First-principles data

According to PET-MAD-S 1.6 (machine-learned potential), the neutral Pd vacancy (next to 4 Pd and 8 Pt) in IrPt4Pd3 in C2/m (32-atom supercell, referenced to the pure elements) has a formation energy E_f of 1.21 eV.
At the r2SCAN+D3(BJ) level, the neutral Te vacancy (next to 4 Mg) in ordered Mg0.4Cd0.6Se0.4Te0.6 in Imm2 (30-atom supercell, referenced to the pure elements) (remark: doubtful: it includes the strain energy of another functional's geometry) shows a formation energy E_f of 4.14 eV.
According to GGA-PBEsol, a neutral Ga interstitial in InGa4AsSb4 in R3m (30-atom cell, from the pure elements) has a formation energy E_f of 1.37 eV.
At the HSE level, neutral W on the Te site (site 3 of 4) in Nb2WSe2Te4 in P3m1 (36-atom supercell, referenced to the pure elements) (remark: doubtful: it includes the strain energy of another functional's geometry) shows a formation energy E_f of 3.47 eV.
At the r²SCAN level, a neutral Ba vacancy (12-fold site) in Ba2Ta2O7 in Cmcm (44-atom cell, from the pure elements) shows a formation energy E_f of 10.08 eV.
According to HSE, neutral Mg on the Si site in Mg2Pt3Si in R-3m (24-atom supercell, referenced to the pure elements) (remark: doubtful: it includes the strain energy of another functional's geometry) has a formation energy E_f of 0.72 eV.
At the MACE-MPA-0 (machine-learned potential) level, neutral S on the Te site (site 1 of 2) in ordered AgGaS0.5Te1.5 in C2 (32-atom supercell, referenced to the pure elements) shows a formation energy E_f of -0.09 eV.
According to DFT-LDA, a neutral O interstitial in In2TiO5 in Cmcm (48-atom cell, from the pure elements) (remark: doubtful: it includes the strain energy of another functional's geometry) has a formation energy E_f of 0.40 eV.
According to r2SCAN+rVV10, neutral In on the Zn site in ZrCoZnIn in F-43m (32-atom supercell, referenced to the pure elements) has a formation energy E_f of 0.99 eV.
At the GGA-PBEsol level, a neutral V vacancy in V2Mo2Al3 in R-3m (28-atom cell, from the pure elements) shows a formation energy E_f of 2.07 eV.
According to DFT-LDA, the neutral Ti vacancy (11-fold site) in Ti6CoS2 in P31m (27-atom supercell, referenced to the pure elements) (remark: doubtful: it includes the strain energy of another functional's geometry) has a formation energy E_f of 2.28 eV.
According to GAM, a neutral Fe vacancy (next to 4 Fe, 6 Ni and 2 Pd) in Fe6PdNi5 in Cmmm (36-atom cell, from the pure elements) (remark: doubtful: it includes the strain energy of another functional's geometry) has a formation energy E_f of 2.18 eV.
At the optB88-vdW level, a neutral Zr-on-Ag antisite in ScZrIrAg in F-43m (32-atom cell, from the pure elements) (remark: doubtful: it includes the strain energy of another functional's geometry) shows a formation energy E_f of 0.37 eV.
According to MACE-MPA-0 (machine-learned potential), a neutral Se interstitial in Cd2Zn4S5Se in Cm (36-atom cell, from the pure elements) has a formation energy E_f of 1.70 eV.
According to GGA-PBEsol, the neutral Y vacancy in YAgHfS4 in Imma (28-atom supercell, referenced to the pure elements) has a formation energy E_f of 8.36 eV.
According to DFT-LDA, neutral Sc on the Ga site (site 2 of 2) in ordered Sc0.375Ga0.375Al0.25N in P-4 (32-atom supercell, referenced to the pure elements) (remark: doubtful: it includes the strain energy of another functional's geometry) has a formation energy E_f of -2.27 eV.